First-principles data

Crystal, Symmetry, Functional, Magnetic moment per atom [μB/atom]
CdSiP2, I-42d, r²SCAN+rVV10, 0.00
B2 HfRu, Pm-3m, GGA-PBE, 0.00
RhSbS, P213, r²SCAN+rVV10, 0.00
Rh2Ge3O10, "C2/m, #12", r²SCAN, 0.00
Mg3Rh8In4Sn3, "Cmmm, #65", r²SCAN, 0.00
YPt2Si, "Pnma, #62", r²SCAN, 0.00
ZnPdSb2F16, "P-1, #2", r²SCAN+rVV10, 0.00
KAg3SnS4, "I222, #23", r²SCAN, 0.00
La2YRh2, "R-3, #148", r²SCAN+rVV10, 0.00
CsNa2BO3, Pmmn, r²SCAN, 0.00
LaOs4B4, P42/n, r²SCAN, 0.00
Li2HfBr6, R-3, r²SCAN+rVV10, 0.00